First-principles data

1. K3Pa3PuTe8 in R-3m: r2SCAN+rVV10 mean atomic volume 37.8 Å^3/atom
2. tetragonal BaNiCuAs₂ in I4̄m2: DFT-r2SCAN mean atomic volume 20.4 Å^3/atom